Formula  Space group  Case  Method  Total net spin on arsenic atoms [electrons]  Total net spin on gallium atoms [electrons]
zinc-blende GaAs  F-43m  vacancy of Ga, charge 0, spin 3/2, about C3v symmetry  r²SCAN on HSE06 geometries  2.60  0.40